[PBEsol ΔSCF on r2SCAN geometries] ordered Hf₀.₅Zr₀.₅O₂ (space group Pc), silicon–nitrogen complex (Si_Hf–N_O), polar orthorhombic phase, Hf and Zr in alternate (001) planes, charge +3, on the O site with 2 Hf at 2.04 to 2.13 Å and 1 Zr at 2.17 Å, atom: N with 2 O at 1.46 to 1.47 Å and 1 Si at 1.81 Å, part of the defect (remark: such values missed their lab check): N 1s XPS chemical shift vs. N on the O site (q = -1) = 5.95 eV
[HSE06 at r2SCAN's lattice] ferroelectric orthorhombic hafnium(IV) oxide, nitrogen–carbon complex (N_O–C_O), charge +1, at a 4-fold site of O, C1 symmetry, local vibrational mode: the only one, mainly a stretch of N-C (remark: its lab check passed, but had no case like this): harmonic frequency = 1402 cm⁻¹
[r2SCAN+rVV10] Q³ α-cristobalite SiO₂(101) surface (4.9 SiOH nm⁻²), band of the antisymmetric C-H stretch of CH3 bonded to N (the lower in wavenumber of 2 such; 5 modes per cell) at the reacting site after the step La-O-H* + Hf(NMe2)4 → La-O-Hf(NMe2)3* + HNMe2 (earlier: LaCp3 binds at O-H and loses Cp as CpH, then H2O replaces the grafted group's Cp with OH, releasing CpH (twice)), A_cell = 1.6 nm² (remark: such values missed their lab check in r2SCAN+rVV10; other bonds also changed, which the equation doesn't show; the product may have lower forms): harmonic vibrational frequency (intensity-weighted average) = 2966 cm⁻¹, Morse estimate of the anharmonic vibrational wave number = 2836 cm⁻¹, harmonic band position after H → D exchange = 2197 cm⁻¹
[r2SCAN+rVV10] polar orthorhombic (Pca21) HfO₂ with C on 1.56% of the anion sites and compensating vacancies on 1.56% of the O sites, 0 GPa, relaxed Hf₃₂CO₆₂ supercell, single domain, 1-axis on the long axis, 3-axis on the polarization vector as defined from cubic fluorite: clamped-ion contribution to the piezoelectric constant e33 = 0.58 C/m2, ionic contribution to the piezoelectric coefficient e33 = -1.67 C/m2, clamped-ion elastic modulus C33 = 464 GPa
[r2SCAN] a-Ga₂O₃, Ga atom (bonded to 4 O and 1 H; to 5 O without the defect; 1.89 Å from the defect) at an O vacancy holding one H (charge -1; as H on metal; the missing O was bonded to 3 Ga; nearest metals Ga at 1.9 Å, Ga at 2.0 Å, Ga at 2.2 Å, Ga at 3.0 Å and Ga at 3.2 Å) (remark: not checked against measurements; a learned potential made the glass; metals trap two of the electrons; without the cell's charged background, about 0.2 eV higher per unit of positive charge; with the core hole its sign may differ): initial-state ΔBE(Ga 1s) vs. the Ga mean in the defect-free film = 0.09 eV, initial-state gallium 1s core-electron binding energy minus that of the same atom without the defect = 0.57 eV
[PBEsol] Ge(100)-(2×1), with one SH and one H on each dimer, and every SH on the same side of the row, band of the Si-S stretch of S bonded to Ge and Si (one mode per cell) at the reacting site after the step S-H* + SiMe3(NMe2) → S-SiMe3* + HNMe2, 1.3 nm² cell (remark: not checked against measurements; the product may have lower forms): surface-normal component of the infrared intensity per cell = 24 km/mol
[ωB97X-D3(BJ)] the transition state of the gas-phase protolysis Co(EtCp)2 + HCl → Co(EtCp)Cl + EtCpH, doublet path, step 2 of 2; EtCpH: 1-ethylcyclopentadiene: imaginary frequency ν‡ (absolute value) = 77 cm⁻¹, q_Hirshfeld (first reactant fragment) = 0.52 e, net spin population on the first reactant fragment = 0.97
[r2SCAN with HSE06 band edges] zinc-blende boron monophosphide, chromium interstitial defect (Crᵢ), at the chemical-potential limit giving the lowest formation energy, Δμ(Cr) = -0.51 eV (elemental reference) (remark: a lower state may be missing; an unsure finite-size correction; not checked against measurements): formation energy (charge +2, Fermi level at VBM) = 3.77 eV
[r2SCAN ΔSCF on r2SCAN+rVV10 geometries] hydroxylated (1̄11) face of monoclinic-phase ZrO₂ bearing 4.5 bridging OH groups per square nanometer, O atom (bonded to H and C; donating an H bond to O) of intact adsorbed EtCOOH, adsorbed at an areal density of 0.75/nm² (remark: not checked against measurements; at best metastable, as a reacted form is lower; a bond of the surface opens): core-level O 1s binding-energy shift (relative to O bonded to H and C in gaseous EtCOOH) = -2.52 eV, initial-state part of the O 1s shift (relative to O bonded to H and C in gaseous EtCOOH) = -0.70 eV, final-state (screening) part of the O 1s shift (relative to O bonded to H and C in gaseous EtCOOH) = -1.82 eV
[PBEsol] clean Si₀.₂₅Ge₀.₇₅(001)-2×1, band of the umbrella of CH3 bonded to Si (one mode per cell) at the reacting site after the step SiH3CH3(g) → SiH2CH3* + H* (at the two atoms of one dimer (bare Si and bare Si)), A_cell = 2.5 nm² (remark: not checked against measurements; the product may have lower forms): surface-normal component of the infrared intensity per cell = 0.5 km/mol
[ωB97M-V/SMD//B3LYP-D4 with no outer waters] [CeF₄(H₂O)₃]⁻ in aqueous solution, distorted capped trigonal prismatic, doublet: IAO-derived charge on the cerium atom = 1.41 e, average IAO charge per F ligand = -0.64 e, mean q_IAO per H₂O ligand = 0.05 e, IAO charge on the most positive H = 0.417 e, spin density condensed to the cerium atom = 1.00
[HSE06-D3(BJ)//r2SCAN+rVV10] bare (111) facet of bixbyite-structured Sc₂O₃, reaction Sc* + 3 Hhfac(g) → Sc vacancy holding 3 H + Sc(hfac)3(g) at a top Sc atom (originally bonded to 5 O), A = 1.67 nm² per surface cell (remark: r2SCAN+rVV10 missed its lab check on which materials etch; the last uptake includes an O atom's return to its site): overall reaction energy, normalised to the number of atoms removed = -1.62 eV
[r2SCAN + harmonic transition-state theory] a Si dangling bond (backed by three Si) near the interface of HfSiO4 on Si(001), 0.5 Å into the Si from interface 2, the lower (001) face of Si against HfSiO4, total charge 0, reaction: Si-H + HF → Si-F + H2 (remark: one path at one site in one model; only H's modes are counted; no tunnelling; not checked against measurements): k_H/k_D for the forward reaction at 125 °C = 3.1, k_H/k_D for the forward reaction at 400 °C = 2.2, reverse H/D kinetic isotope effect at 125 °C = 1.8, reverse H/D kinetic isotope effect at 400 °C = 1.9
[optB88-vdW on rev-vdW-DF2 geometries] adsorbate-free Au(111) surface, ordered monolayer of the phosphonic acid C4H11O3P (R-PO(OH)2 → RPO3* + H2, R = butyl), molecules packed at 3.43 per nm², 1 to a cell (remark: not checked against measurements; without the herringbone reconstruction): SAM formation energy per molecule vs the unfunctionalized surface and gas-phase precursor (negative if exothermic) = 0.67 eV
[r2SCAN-D4//ωB97X-D3(BJ)] the gas-phase dissociative electron attachment e⁻ + BMe2(NiPr2) → BMe2⁻ + NiPr2 (remark: not checked against measurements): thermochemical onset at 0 K = 4.83 eV
[harmonic transition-state theory on rev-vdW-DF2] the reaction Ni(CH2CHCH2)(Cp)* → Ni(CH2CHCH)(Cp)* + H* on Ni-terminated δ-Ni2Si(100) (axes b < a < c) precovered with 3.8 Cl per nm², 1.05 nm² cell (remark: this method missed its lab check on clean surfaces' barriers; the barrier may be too high, as the path starts above the reactants' lowest state; the layer rearranges into a higher form than its reference, and a lower one may exist; may be too fast, as any rise to the separated fragments isn't counted): log10 of the unblocked reaction probability per gas-surface encounter at 300 °C (no blocking by the layer) = 0.0
[PBEsol ΔSCF on r2SCAN geometries] wurtzite AlN (space group P63mc), Si on Al's site next to Si on Al's site, charge 0, atom: Si with 4 N at 1.71 to 1.80 Å, part of the defect (remark: such values missed their lab check; the frozen core may make Si's shifts 10 to 20% too large): Si 2p XPS chemical shift vs. Si on the Al site (q = +1) = -0.85 eV
[rev-vdW-DF2] dissociation step *CHC → *CH + *C on the Al-terminated (100) facet of NiAl: C–C distance at the transition state (breaking bond) = 2.28 Å, ν_imag of the transition state (magnitude, slab frozen) = 336 cm⁻¹, net Bader charge of the adsorbate at the transition state = -3.54 e, zero-point energy correction to the forward activation energy = -0.05 eV
[r2SCAN] a-InGaO (In:Ga = 1:2), Ga atom (bonded to 4 O at 1.86 to 1.91 Å), non-defective cell, melt-quench realization 7 (remark: such values missed their lab check; a learned potential made the glass; the sign means little, as η is near 1): ⁷¹Ga NMR quadrupolar coupling parameter C_Q = 16.0 MHz, asymmetry parameter of the nuclear quadrupole interaction = 0.95
[RPBE on rescaled r2SCAN geometries] W2N (space group I41/amd), free-standing 0.39 nm thick (001) film, 6 atomic layers, both faces W-terminated and cut 0.14 Å above the next N layer, 300 K, current along the less conductive in-plane <100> axis (remark: not checked against measurements): Sharvin conductance per unit width with E_F shifted by -0.2 eV = 1.74 G₀/nm, Sharvin conductance per unit width with E_F shifted by -0.1 eV = 1.17 G₀/nm, Sharvin conductance per unit width with E_F shifted by +0.1 eV = 2.78 G₀/nm, Sharvin conductance per unit width with E_F shifted by +0.2 eV = 2.81 G₀/nm
[r2SCAN] BAs:Te (F-43m, [Te] = 2.3×10²¹ cm⁻³, 6.25% of the As sublattice), neutral dopants in a periodic supercell, undoped r2SCAN lattice parameters, without SOC (remark: not checked against measurements): rms electron–defect scattering matrix element of the dopant multiplied by supercell volume Ω, for q = 1.31 Å⁻¹ at 0.22 eV from the conduction band edge = 8 eV Å³
[r2SCAN+rVV10] polar orthorhombic (Pca21) HfO2 with Al on 12.5% of the cation sites and W on 6.25% of the cation sites, stress-free, one quasi-random Hf26Al4W2O64 cell, uniform polarization reversal through the tetragonal structure (remark: not checked against measurements; the path passes a structure below both polar states; probably an upper bound; the tetragonal structure is distorted): switching barrier E_b = 14.9 meV per formula unit
[RPBE//rev-vdW-DF2] the reaction SiHCl3* → SiHCl2* + Cl* on Ni/Si-terminated NiSi(111) precovered with 7.8 Ni per nm², 1.16 nm² cell (remark: an adsorbed state may be short-lived; it may split as it lands; only an estimate, as no saddle converged): forward activation barrier from the adsorbed reactant = 0.23 eV
[ωB97X-D3(BJ)] intermediate in the insertion reaction CoCl₂ + SiF₂ → Co(SiClF₂)Cl in the gas phase, quartet, with both the old and the new bonds: ΔS(298 K, 1 bar) relative to separated reactants = -140.1 J/(mol K), q_Hirshfeld (first reactant fragment) = 0.00 e, net spin population on the first reactant fragment = 2.85